DFT-HSE06 gives ZnP$_2$ [R3m] (under biaxial strain of -1% in the (11$\bar{2}$0) plane) a D(E) averaged from about 0.2 eV below to about 0.2 eV above E$_F$ of 0.266 states/eV per atom and an average v$_F$ of 11.10 10⁵ m/s. r2SCAN+rVV10 predicts that Cr$_2$WV$_2$ [R$\bar{3}$m] has a V/N of 12.9 Å³/atom. PET-OMat-S (machine-learned potential) gives Nb$_2$LiNaS$_4$ [P$\bar{3}$m1] an elastic stiffness constant C$_{44}$ of 42.17 GPa, a VRH Poisson's ratio of 0.240, a longitudinal wave speed c$_L$ in a polycrystal of 5.795 km/s, a transverse sound velocity v$_t$ of the polycrystalline aggregate of 3.391 km/s and an elastic-constant Debye temperature T$_D$ of 434.3 K. G0W0+BSE gives Ge$_3$Si$_3$N$_8$ [R3] a n(589 nm) with excitonic effects of 2.173. DFT-r2SCAN gives TiIrCoRu [F-43m] a crystal density of 11.71 g/cc, an avg. NN distance r$_{NN}$ of 2.641 Å, a cell parameter a of 6.099 Å and a mean Ru-site bond distance (CN = 8) of 2.641 Å. r2SCAN+rVV10 gives Ir$_{13}$Cr$_3$ [Amm2] a D(E) averaged from about 0.4 eV below to about 0.4 eV above E$_F$ of 0.849 states/eV per atom, a spin polarisation in the vicinity of the Fermi level of 12.67 % and a largest local magnetic moment (spin contribution) of 2.472 μB. DFT (LDA) gives Nb$_4$SrBaO$_{12}$ [P2/m] (under biaxial strain of +1.2% in the (100) plane) a calculated E$_g$^dir of 2.966 eV. Experimentally, unstrained Ba0.5Sr0.5Nb2O6 (alloy, P4bm) has a smallest direct gap of 4.4 eV (photoelectrolysis quantum efficiency). PBEsol+DMFT gives CoPt2Ni3 [Pmmm] (at 4 GPa) a largest paramagnetic-state d-shell local moment at long times of 1.371 μB, a maximum equal-time d-shell moment of 1.811 μB and a quasiparticle mass renormalisation of 2.469. DFT-PBEsol predicts that BaNiO2 [P3121] (spins parallel) has a cell parameter a of 5.748 Å, a cell parameter along the c axis of 6.620 Å, a crystal density of 5.996 g/cc and an avg. NN distance r$_{NN}$ of 2.064 Å. MACE-MPA-0 (machine-learned potential) gives Mn2RuAuSb2 [P-4m2] a lowest zone-center optical phonon frequency (negative if imaginary) of 69.73 cm^-1. PBEsol+DMFT gives TiNbCo4 [F-43m] a largest paramagnetic-state d-shell local moment at long times of 0.270 μB, a maximum equal-time d-shell moment of 1.769 μB and a quasiparticle mass renormalisation of 1.430. DFT-PBEsol gives Ruddlesden–Popper Ru$_2$Sr$_3$O$_7$ [I4/mmm] (under biaxial strain of +2% in the (110) plane) (remark: doubtful) a total energy per atom referenced to zero strain of 6.715 meV atom⁻¹ and a mean in-plane normal stress in the tension-positive convention of 4.094 GPa. DFT-PBEsol gives B$_2$Al$_2$P$_3$Sb [Cm] (remark: doubtful) an orientationally averaged electronic relative permittivity ε$_r$,∞ of 10.72 and a n$_∞$ (orientational average) of 3.275. mTASK predicts that Al$_4$BP$_5$ [I$\bar{4}$m2] has an effective mass of electrons of 0.39 m_e. DFT-PBEsol gives Rh3Cu2Ag2 [I4mm] a V/N of 13.8 Å³/atom. HSE06+D3(BJ) gives SiS$_2$ [P$\bar{3}$m1] (lattice parameters set to SiSe$_2$ values) a calculated bandgap energy of 2.04 eV.